Simulation summary

crystal & symmetry & theory & calculated energy band gap [eV] & experiment \\
\hline
cesium lithium lutetium fluoride (Cs2LiLuF6) & No. 225 & r2SCAN0 & 10.8 & - \\
K3LiPt2O6 & C2/m & PBE & 1.7 & - \\
FePO4 & No. 5 & HSE06 & 4.3 & - \\
gold tantalum chloride (AuTaCl7) & No. 5 & r2SCAN+D4 & 1.6 & - \\
antifluorite Na2Te & - & HSE06 & 2.9 & - \\
lithium magnesium aluminum hydride (LiMgAlH6) & No. 163 & r²SCAN & 4.0 & - \\
As & No. 59 & r²SCAN & 0.1 & As (amorphous): band gap = 1.18 eV (300 K) \\
sodium yttrium indium sulfide (NaY2InS4) & No. 10 & HSEsol & 1.1 & - \\